DFT results

## wurtzite AlN (P63mc), vacancy of Al next to a vacancy of N, in its lowest form at each charge
hybrid DFT (HSE06) results
remark: not checked against measurements
(-/2-) thermodynamic transition level above the valence band edge: 2.49 eV
dε(-1/-2)/dP, referenced to the VBM: -17 meV/GPa
pressure coefficient of EC − ε(-1/-2): 61 meV/GPa

## TiSi2 (Fddd), Mg on Si's site
RPBE on r2SCAN geometries results
remark: not checked against measurements
Mg impurity formation energy, referenced to bulk Mg and bulk Si: 1.55 eV

## S substituting for Mo at the coincidence interface of tetragonal MoSi2(110) with bcc Ta(110), substituting on the most open Mo site, one solute atom per 1.06 nm², matched at 3:7 surface cells, rotated by 24.7°, Ta strained by 1.4% and -3.1%
DFT (r2SCAN) results
remark: not checked against measurements; an idealized interface, with no sites tried inside the Ta; the solute relaxes over 1 Å off that site
energy of the segregated solute minus that of the solute on a substitutional site in bulk MoSi2: -3.04 eV

## single Cu adatom on C2/m CuAl(100) with mixed Al/Cu termination, ideal cut, lowest-energy termination, cell with β = 125°
DFT (r2SCAN) results
remark: not checked against measurements; a lower path may exist; a lower form of the defect may exist; this ideal face wouldn't be stable in equilibrium
Vineyard pre-exponential factor of the jump rate across [0-10]: 140 THz
imaginary frequency at the top of the migration barrier across [0-10], given as a positive number: 1.5 THz

## F on O's site in amorphous InGaZnO4 (cooled at 3 K/ps), at an O site originally bonded to Ga at 1.89 Å, Ga at 1.89 Å, Ga at 1.92 Å
HSE06 (relaxed in HSE06) results
remark: a learned potential made the glass; not checked against measurements; one site in one model; includes a lasting rearrangement of the glass
energy of the oxygen vacancy filling reaction with half a molecule of F2 (defect charge 0 unfilled and +1 filled, Fermi level at the conduction band minimum, negative if favoured): -4.64 eV
energy of the oxygen vacancy filling reaction with half a molecule of F2 (defect charge +2 unfilled and +1 filled, Fermi level at the conduction band minimum, negative if favoured): -3.15 eV

## (Zn, Si) co-doped layered hexagonal AlN with 8.33% Zn and 8.33% Si on the cation sites, layers held flat, clamped to the wurtzite phase's (0001) plane at +3% biaxial strain, one quasi-random Al40Zn4Si4N48 cell
r2SCAN+rVV10 results
remark: not checked against measurements
ΔE vs. wurtzite film: 249.1 meV per formula unit

## dissociation of gas-phase SiCl3(NH3)⁺ into SiCl2(NH3)⁺ and Cl
ωB97M-V//ωB97X-D3(BJ) results
remark: not checked against measurements
energy change on dissociation at 0 K: 4.83 eV

## amorphous SiO2 film surface with an areal OH density of 4.1/nm², full inhibitor layer of hexafluoroacetylacetone (enol) (bound by Hhfac + OH* → C5HO2F6* + H2O), 1.45 nm² cell, 2.8 molecules per nm²
optB88-vdW//r2SCAN+rVV10 results
remark: r2SCAN+rVV10 missed its lab check on layers' densities and losses; one patch of a glass that a learned potential made; the full layer is unfavourable at 200 °C and 100 Pa; the slab has a lower form; this layer may not form
mean ΔE_rxn per molecule: 0.07 eV
reaction energy for returning the most weakly bound molecule to the layer: 0.25 eV

## near-interface oxygen vacancy at the Al2O3/In0.5Ga0.5As(001) interface with cation termination, 4.5 Å into the amorphous Al2O3 from interface 2, the lower cation-terminated (001) face of In0.5Ga0.5As against Al2O3, at a site bonded to 3 Al, Fermi level at the VBM of In0.5Ga0.5As, against O2 molecules
HISS results
remark: one site in one model; not checked against measurements
E^f (q = +1): 4.83 eV
E^f (q = 0): 7.18 eV

## amorphous 3:2:1 indium-gallium-zinc oxide, In atom (bonded to 6 O at 2.11 to 2.57 Å), defect-free, quenched sample 2
HSE06 on r2SCAN geometries results
remark: such values missed their lab check, which had only other elements; a learned potential made the glass
¹¹⁵In quadrupolar coupling constant C_Q: 297 MHz

## HfO2:Ti (Pca2₁, Ti on 12.5% of cation sites), (001) film at +2% biaxial strain, one quasi-random Hf28Ti4O64 cell
DFT-LDA results
remark: not checked against measurements
lattice parameter a: 5.259 Å
b-axis lattice constant: 5.036 Å
lattice parameter c: 4.918 Å

## N on O's site in amorphous Ga-Zn oxide (Ga:Zn = 1:2), at an O site originally bonded to Ga at 1.82 Å, Zn at 1.92 Å, Zn at 1.99 Å
DFT (r2SCAN) results
remark: a learned potential made the glass; not checked against measurements, and a related check on crystals missed; a single hole may be bound too weakly; one site in one model; the holes would rather be in the valence band
U_eff: 1.25 eV